Computed values

DFT (r2SCAN) run on LaTaN2 [Pnma, No. 62] (remark: metallic, and in good metals electrons carry most of the heat) finished: bulk-to-shear modulus ratio = 1.73, longitudinal sound velocity vL = 5.99 km s⁻¹, shear-wave speed cs = 3.42 km s⁻¹, average sound velocity = 3.80 km s⁻¹, Debye characteristic temperature = 469 K, minimal lattice thermal conductivity (k_min) = 1.2 W/m-K
r2SCAN+rVV10 run on ZnAl2Te2Se2 [P1, No. 1] finished: bulk-to-shear modulus ratio = 1.68, longitudinal sound velocity vL = 3.99 km s⁻¹, shear-wave speed cs = 2.30 km s⁻¹, average sound velocity = 2.55 km s⁻¹, Debye characteristic temperature = 253 K, minimal lattice thermal conductivity (k_min) = 0.53 W/m-K
DFT (r2SCAN) run on Ni6ZnSb [P-6m2, No. 187] (remark: metallic, and in good metals electrons carry most of the heat) finished: bulk-to-shear modulus ratio = 2.48, longitudinal sound velocity vL = 5.51 km s⁻¹, shear-wave speed cs = 2.82 km s⁻¹, average sound velocity = 3.16 km s⁻¹, Debye characteristic temperature = 414 K, minimal lattice thermal conductivity (k_min) = 1.2 W/m-K
DFT (r2SCAN) run on GaTaO4 [C2/m, No. 12] finished: bulk-to-shear modulus ratio = 2.78, longitudinal sound velocity vL = 6.46 km s⁻¹, shear-wave speed cs = 3.19 km s⁻¹, average sound velocity = 3.58 km s⁻¹, Debye characteristic temperature = 460 K, minimal lattice thermal conductivity (k_min) = 1.3 W/m-K
r2SCAN+rVV10 run on CuP10 [P-1] finished: bulk-to-shear modulus ratio = 1.34, longitudinal sound velocity vL = 4.55 km s⁻¹, shear-wave speed cs = 2.78 km s⁻¹, average sound velocity = 3.07 km s⁻¹, Debye characteristic temperature = 335 K, minimal lattice thermal conductivity (k_min) = 0.76 W/m-K
r2SCAN+rVV10 run on Y2ScSb3 [C2/m, No. 12] (remark: metallic, and in good metals electrons carry most of the heat) finished: bulk-to-shear modulus ratio = 1.66, longitudinal sound velocity vL = 4.58 km s⁻¹, shear-wave speed cs = 2.65 km s⁻¹, average sound velocity = 2.94 km s⁻¹, Debye characteristic temperature = 288 K, minimal lattice thermal conductivity (k_min) = 0.59 W/m-K
DFT (r2SCAN) run on Rh5Pt4 [I4/mmm, No. 139] (remark: metallic, and in good metals electrons carry most of the heat) finished: bulk-to-shear modulus ratio = 2.29, longitudinal sound velocity vL = 5.16 km s⁻¹, shear-wave speed cs = 2.71 km s⁻¹, average sound velocity = 3.03 km s⁻¹, Debye characteristic temperature = 371 K, minimal lattice thermal conductivity (k_min) = 0.99 W/m-K
DFT (r2SCAN) run on Zn3(HPO4)(SeO3)2·H2O [P-1, No. 2] finished: bulk-to-shear modulus ratio = 2.36, longitudinal sound velocity vL = 4.78 km s⁻¹, shear-wave speed cs = 2.49 km s⁻¹, average sound velocity = 2.78 km s⁻¹, Debye characteristic temperature = 366 K, minimal lattice thermal conductivity (k_min) = 1.1 W/m-K
r2SCAN+rVV10 run on La6Ge2Te3S [C2/m, No. 12] (remark: metallic, and in good metals electrons carry most of the heat) finished: bulk-to-shear modulus ratio = 1.78, longitudinal sound velocity vL = 4.23 km s⁻¹, shear-wave speed cs = 2.40 km s⁻¹, average sound velocity = 2.67 km s⁻¹, Debye characteristic temperature = 252 K, minimal lattice thermal conductivity (k_min) = 0.50 W/m-K
r2SCAN+rVV10 run on C8H18N10S2 [P-1, No. 2] finished: bulk-to-shear modulus ratio = 2.97, longitudinal sound velocity vL = 3.98 km s⁻¹, shear-wave speed cs = 1.92 km s⁻¹, average sound velocity = 2.16 km s⁻¹, Debye characteristic temperature = 309 K, minimal lattice thermal conductivity (k_min) = 1.0 W/m-K
DFT (r2SCAN) run on MnNiP2 [Pmc2_1, No. 26] (remark: metallic, and in good metals electrons carry most of the heat) finished: bulk-to-shear modulus ratio = 0.94, longitudinal sound velocity vL = 6.09 km s⁻¹, shear-wave speed cs = 4.04 km s⁻¹, average sound velocity = 4.42 km s⁻¹, Debye characteristic temperature = 573 K, minimal lattice thermal conductivity (k_min) = 1.5 W/m-K
DFT (r2SCAN) run on Sr4Ca3Zn2 [C2/m, No. 12] (remark: metallic, and in good metals electrons carry most of the heat) finished: bulk-to-shear modulus ratio = 2.53, longitudinal sound velocity vL = 3.13 km s⁻¹, shear-wave speed cs = 1.59 km s⁻¹, average sound velocity = 1.78 km s⁻¹, Debye characteristic temperature = 153 K, minimal lattice thermal conductivity (k_min) = 0.29 W/m-K
DFT (r2SCAN) run on KAg2SbS3 [P-1] finished: bulk-to-shear modulus ratio = 2.50, longitudinal sound velocity vL = 3.06 km s⁻¹, shear-wave speed cs = 1.56 km s⁻¹, average sound velocity = 1.75 km s⁻¹, Debye characteristic temperature = 178 K, minimal lattice thermal conductivity (k_min) = 0.40 W/m-K
r2SCAN+rVV10 run on ScSiTe3 [P-31m, No. 162] finished: bulk-to-shear modulus ratio = 1.52, longitudinal sound velocity vL = 3.15 km s⁻¹, shear-wave speed cs = 1.86 km s⁻¹, average sound velocity = 2.06 km s⁻¹, Debye characteristic temperature = 197 K, minimal lattice thermal conductivity (k_min) = 0.39 W/m-K
DFT (r2SCAN) run on MgTa2O6 [Pbcn, No. 60] finished: bulk-to-shear modulus ratio = 1.86, longitudinal sound velocity vL = 5.84 km s⁻¹, shear-wave speed cs = 3.27 km s⁻¹, average sound velocity = 3.64 km s⁻¹, Debye characteristic temperature = 482 K, minimal lattice thermal conductivity (k_min) = 1.4 W/m-K
DFT (r2SCAN) run on FrKN4 [I4_1/amd, No. 141] (remark: metallic, and in good metals electrons carry most of the heat) finished: bulk-to-shear modulus ratio = 2.81, longitudinal sound velocity vL = 2.78 km s⁻¹, shear-wave speed cs = 1.37 km s⁻¹, average sound velocity = 1.53 km s⁻¹, Debye characteristic temperature = 160 K, minimal lattice thermal conductivity (k_min) = 0.38 W/m-K
DFT (r2SCAN) run on Mg2Ni4ZnGe3 [P-4m2] (remark: metallic, and in good metals electrons carry most of the heat) finished: bulk-to-shear modulus ratio = 5.58, longitudinal sound velocity vL = 4.73 km s⁻¹, shear-wave speed cs = 1.80 km s⁻¹, average sound velocity = 2.04 km s⁻¹, Debye characteristic temperature = 248 K, minimal lattice thermal conductivity (k_min) = 0.78 W/m-K
DFT (r2SCAN) run on Zr4Cu3P8 [P-4m2, No. 115] (remark: metallic, and in good metals electrons carry most of the heat) finished: bulk-to-shear modulus ratio = 1.84, longitudinal sound velocity vL = 6.45 km s⁻¹, shear-wave speed cs = 3.62 km s⁻¹, average sound velocity = 4.03 km s⁻¹, Debye characteristic temperature = 479 K, minimal lattice thermal conductivity (k_min) = 1.2 W/m-K
DFT (r2SCAN) run on Sc2Mg3 [P4/mmm] (remark: metallic, and in good metals electrons carry most of the heat) finished: bulk-to-shear modulus ratio = 1.66, longitudinal sound velocity vL = 6.14 km s⁻¹, shear-wave speed cs = 3.55 km s⁻¹, average sound velocity = 3.94 km s⁻¹, Debye characteristic temperature = 412 K, minimal lattice thermal conductivity (k_min) = 0.91 W/m-K
DFT (r2SCAN) run on CaZn2WN4 [Pmn2_1, No. 31] finished: bulk-to-shear modulus ratio = 2.66, longitudinal sound velocity vL = 5.57 km s⁻¹, shear-wave speed cs = 2.79 km s⁻¹, average sound velocity = 3.13 km s⁻¹, Debye characteristic temperature = 392 K, minimal lattice thermal conductivity (k_min) = 1.1 W/m-K
r2SCAN+rVV10 run on BaGa2Sb2 [Pnma, No. 62] finished: bulk-to-shear modulus ratio = 1.49, longitudinal sound velocity vL = 3.71 km s⁻¹, shear-wave speed cs = 2.21 km s⁻¹, average sound velocity = 2.44 km s⁻¹, Debye characteristic temperature = 237 K, minimal lattice thermal conductivity (k_min) = 0.48 W/m-K
DFT (r2SCAN) run on BaSrCu2Sn4 [Amm2, No. 38] (remark: metallic, and in good metals electrons carry most of the heat) finished: bulk-to-shear modulus ratio = 1.78, longitudinal sound velocity vL = 3.75 km s⁻¹, shear-wave speed cs = 2.13 km s⁻¹, average sound velocity = 2.36 km s⁻¹, Debye characteristic temperature = 236 K, minimal lattice thermal conductivity (k_min) = 0.50 W/m-K
DFT (r2SCAN) run on Pd4PtCu4 [I4/mmm] (remark: metallic, and in good metals electrons carry most of the heat) finished: bulk-to-shear modulus ratio = 3.32, longitudinal sound velocity vL = 4.64 km s⁻¹, shear-wave speed cs = 2.15 km s⁻¹, average sound velocity = 2.42 km s⁻¹, Debye characteristic temperature = 302 K, minimal lattice thermal conductivity (k_min) = 0.87 W/m-K
DFT (r2SCAN) run on LaMnIn5 [P4/mmm, No. 123] (remark: metallic, and in good metals electrons carry most of the heat) finished: bulk-to-shear modulus ratio = 1.75, longitudinal sound velocity vL = 3.64 km s⁻¹, shear-wave speed cs = 2.07 km s⁻¹, average sound velocity = 2.30 km s⁻¹, Debye characteristic temperature = 234 K, minimal lattice thermal conductivity (k_min) = 0.50 W/m-K